{"compound": "Tl3SbS3", "space_group": "No. 160", "method": "DD-r2SCANH with spin-orbit coupling", "lowest direct band-to-band transition energy minus band gap in DD-r2SCANH [eV]": 0.18}
{"compound": "Cs9Ni8O17", "space_group": "No. 1", "method": "r2SCAN meta-GGA", "crystallographic density Dx [g cm⁻³]": 4.27, "energy above the convex hull of competing phases [meV per atom]": 48, "E_coh [eV per atom]": 3.97, "D(EF) [per eV per atom]": 0.14}
{"compound": "K2SiTe3", "space_group": "No. 36", "method": "r2SCAN meta-GGA", "volume [Å³/atom]": 43}
{"compound": "Ca2V3S5", "space_group": "P42/m", "method": "r2SCAN meta-GGA", "maximum on-site magnetic moment [μ_B]": 2.46, "saturation magnetization [T]": 0.00, "min(E_non-FM) − EFM [meV per magnetic atom]": -84.9}